At the r2SCAN level, orthorhombic RuIrO4 (space group Pmn2_1) ((001) biaxial strain, ε = +1.2%) shows a volume per atom of 11 A^3/atom.
At the rev-vdW-DF2 level, rhombohedral CuNCO (space group R-3) shows an enthalpy of formation of 0.2 eV per atom.
At the r²SCAN+SOC level, Zr3TiNb2Ge4 (space group Amm2) (+2.25% shear strain between [001] and [010]) shows an electronic DOS in a window of about ±0.2 eV centered on the Fermi energy of 0.446 states/eV per atom.
At the PET-OMAD-S (machine-learned potential) level, monoclinic NaHSe (space group Cc) shows an arithmetic mean of the Voigt and Reuss shear moduli of 4.04 GPa, a polycrystalline Young's modulus (Hill) of 10.95 GPa, a polycrystalline Poisson's ratio ν (Hill average) of 0.355, a speed of sound (longitudinal, polycrystalline) of 2.757 km/s, a transverse elastic wave velocity in the polycrystal of 1.307 km/s and a Debye temperature (elastic) of 151.6 K.